Calculated properties

With r²SCAN, we obtain for F at the Rh/TaN coincidence phase boundary, (111) plane of Rh against the N-terminated (0001) plane of WC-type TaN (Γ = 1/1.00 atoms/nm², 16:13 interface supercell, twisted by 13.9°, TaN lattice strained 1.5% and 1.5%) (remark: this method missed its lab check; an idealized interface, with no sites tried inside the TaN; the fracture surfaces are metastable; the host has moments that may be an artifact) a Rice-Wang change in the work of separation per solute atom (negative if embrittling) (solute on the TaN fracture surface) of -4.82 eV and a change in the work of separation per area (solute on the TaN fracture surface) of -0.77 J/m².
Calculations on Al-site Mo at the [1-10] symmetric tilt Σ3 (112) grain boundary in CsCl-type RuAl (0.87 nm² per solute atom) with RPBE (remark: not checked against measurements) yield a Rice-Wang change in the work of separation per solute atom (negative if embrittling) (solute left where the cleavage finds it) of 0.87 eV.
With RPBE, we obtain for Ru Σ7 (0001) twist GB (hcp) with Cu (1.33 nm² per solute atom) (remark: only its sign in r2SCAN was checked against measurements) a Rice-Wang change in the work of separation per solute atom (negative if embrittling) (solute at its most stable site on either fracture surface) of -0.32 eV.
Calculations on N at the coincidence interface of Ir(111) with N-terminated TiN(111) (one solute atom per 1.02 nm², matched at 16:13 surface cells, rotated by 13.9°, TiN strained by 0.8% and 0.8%) with RPBE (remark: the same calculation in r2SCAN missed its lab check; an idealized interface, with no sites tried inside the TiN) yield a Rice-Wang change in the work of separation per solute atom (negative if embrittling) (solute on the TiN fracture surface) of -1.17 eV.
Calculations on Cl at the Σ27 (115)[1-10] symmetric tilt grain boundary in fcc Cu (one solute atom per 1.00 nm²) with r²SCAN (remark: only its sign was checked against measurements) yield a Rice-Wang change in the work of separation per solute atom (negative if embrittling) (solute at its most stable site on either fracture surface) of -3.63 eV and a change in the work of separation per area (solute at its most stable site on either fracture surface) of -0.58 J/m².
Calculations on interstitial H at the metastable form of the Σ5 (310)[001] symmetric tilt grain boundary in θ-CuAl2 (0.91 nm² per solute atom) with r²SCAN (remark: not checked against measurements; a lower structure may exist) yield a Rice-Wang change in the work of separation per solute atom (negative if embrittling) (solute at its most stable site on either fracture surface) of -0.48 eV, a change in the work of separation per area (solute at its most stable site on either fracture surface) of -0.08 J/m² and a free-surface segregation energy from an interstitial site in bulk CuAl2 (negative if bound) (solute at its most stable site on either fracture surface) of -0.75 eV.
Calculations on S on the Si site at the Σ11 (113)[1-10] symmetric tilt grain boundary in fluorite CoSi2 (0.94 nm² per solute atom) with RPBE (remark: not checked against measurements; the fracture surfaces are metastable) yield a Rice-Wang change in the work of separation per solute atom (negative if embrittling) (solute at its most stable site on either fracture surface) of -1.76 eV.
With r²SCAN, we obtain for S at the coincidence interface of Ru(0001) with Al-terminated α-Al2O3(0001) (Γ = 1/0.76 atoms/nm², 3:1 interface supercell, twisted by 30°, Al2O3 lattice strained -1.6% and -1.6%) (remark: this method missed its lab check; an idealized interface, with no sites tried inside the Al2O3; the cell's two interfaces act on each other across the thin layer; a lower structure may exist) a Rice-Wang change in the work of separation per solute atom (negative if embrittling) (solute on the Ru fracture surface) of -3.05 eV and a change in the work of separation per area (solute on the Ru fracture surface) of -0.64 J/m².
With PBEsol, we obtain for As substituting for Si at the coincidence interface of B20 CoSi(001) with Ta-terminated WC-type TaN(0001) (Γ = 1/1.54 atoms/nm², 8:21 interface supercell, twisted by 0°, TaN lattice strained -0.5% and -1.5%) (remark: the same calculation in r2SCAN missed its lab check; an idealized interface, with no sites tried inside the TaN; the interface was relaxed in a higher electronic state; the conductor would break within itself first) a Rice-Wang change in the work of separation per solute atom (negative if embrittling) (solute on the CoSi fracture surface) of -0.96 eV.
With r²SCAN, we obtain for S substituting for Al at the coincidence interface of NiAl(110) with Ta-terminated WC-type TaN(0001) (Γ = 1/1.51 atoms/nm², 13:20 interface supercell, twisted by 16.1°, TaN lattice strained 1.5% and -0.6%) (remark: this method missed its lab check; an idealized interface, with no sites tried inside the TaN; the host has moments that may be an artifact; the conductor would break within itself first) a Rice-Wang change in the work of separation per solute atom (negative if embrittling) (solute on the NiAl fracture surface) of -0.06 eV and a change in the work of separation per area (solute on the NiAl fracture surface) of -0.01 J/m².
Calculations on Cu segregated at the Σ3 (112)[1-10] symmetric tilt grain boundary in fcc Al (0.78 nm² per solute atom) with PBEsol (remark: only its sign in r2SCAN was checked against measurements) yield a Rice-Wang change in the work of separation per solute atom (negative if embrittling) (solute at its most stable site on either fracture surface) of 0.22 eV.
With r²SCAN, we obtain for interstitial H in the Σ5 (310)[001] symmetric tilt GB of the L1_2 phase Al3Sc (1.06 nm² per solute atom) (remark: not checked against measurements) a Rice-Wang change in the work of separation per solute atom (negative if embrittling) (solute at its most stable site on either fracture surface) of -0.46 eV, a change in the work of separation per area (solute at its most stable site on either fracture surface) of -0.07 J/m² and a free-surface segregation energy from an interstitial site in bulk Al3Sc (negative if bound) (solute at its most stable site on either fracture surface) of -1.20 eV.
Calculations on zinc at the Σ9 (221)[1-10] symmetric tilt grain boundary in bcc molybdenum (0.89 nm² per solute atom) with RPBE (remark: only its sign in r2SCAN was checked against measurements) yield a Rice-Wang change in the work of separation per solute atom (negative if embrittling) (solute at its most stable site on either fracture surface) of -0.79 eV.
Calculations on Zr at the coincidence interface of Cu(111) with Ti-terminated TiN(111) (one solute atom per 0.66 nm², matched at 4:3 surface cells, rotated by 30°, TiN strained by -2.4% and -2.4%) with r²SCAN (remark: this method missed its lab check; an idealized interface, with no sites tried inside the TiN; the conductor would break within itself first) yield a Rice-Wang change in the work of separation per solute atom (negative if embrittling) (solute on the Cu fracture surface) of -0.21 eV and a change in the work of separation per area (solute on the Cu fracture surface) of -0.05 J/m².
Calculations on Ni at the Mo/β-Si3N4 coincidence phase boundary, (110) plane of Mo against (0001) plane of β-Si3N4 (Γ = 1/1.05 atoms/nm², 15:2 interface supercell, twisted by 19.5°, Si3N4 lattice strained 3.6% and 1.5%) with RPBE (remark: the same calculation in r2SCAN missed its lab check; an idealized interface, with no sites tried inside the Si3N4; the fracture surfaces are metastable) yield a Rice-Wang change in the work of separation per solute atom (negative if embrittling) (solute on the Mo fracture surface) of 0.71 eV.
Calculations on Cu on the Ni site at the Σ11 (113)[1-10] symmetric tilt grain boundary in fluorite NiSi2 (0.72 nm² per solute atom) with PBEsol (remark: not checked against measurements) yield a Rice-Wang change in the work of separation per solute atom (negative if embrittling) (solute at its most stable site on either fracture surface) of -0.67 eV.